At the optB88-vdW//rev-vdW-DF2 level, the surface reaction cyclo[CH2CH2CHCHCH2CHCHCH]* -> cyclo[CH2CH2CHCHCHCHCHCH]* + H* on the (001) face of η2-CuAl, Al/Cu-terminated, in the b < c < a setting (remark: not checked against measurements) shows a reaction energy (each species adsorbed separately) of -0.12 eV.
At the RPBE//rev-vdW-DF2 level, the reaction Ti(N(CH3)2)2Cl2* → Ti(N(CH3)2)Cl2* + N(CH3)2* on Al-terminated γ-TiAl(110) precovered with 7.3 Cl per nm² (surface cell area 1.37 nm²) (remark: the layer has a lower arrangement that the search missed; the surface itself rearranges; counts from the reactant's rearranged layer; the top may be too high, as its layer is in a higher form than the reactant's; the search may have missed a lower arrangement of the layer; may include a further rebuilding of the surface; the layer is metastable; any barrier to entering the layer is left out) shows an energy of the transition state relative to the gas-phase reactant of 3.02 eV.
At the harmonic transition-state theory on RPBE//rev-vdW-DF2 level, Ru–ligand bond scission on Al/Ru-terminated RuAl(110) (Ru(cyclo[CCHCHCHCH])* → Ru* + cyclo[CCHCHCHCH]*) (remark: an adsorbate's ring lies on the surface, and has nearly left its metal; no saddle, and the path may rise further) shows a log10 of the forward rate constant in s⁻¹ (200 °C) of -4.8, a log10 of the forward rate constant in s⁻¹ (300 °C) of -1.6 and a log10 of the forward rate constant in s⁻¹ (400 °C) of 0.6.
According to r2SCAN-D4//ωB97X-D3(BJ), the product-side complex of the gas-phase silylation Al(N(CH3)2)3 + Si2H6 = Al(N(CH3)2)2(SiH3) + SiH3N(CH3)2 (singlet spin state) (remark: not checked against measurements) has an enthalpy at 298 K relative to the separated reactants of -57.6 kJ/mol.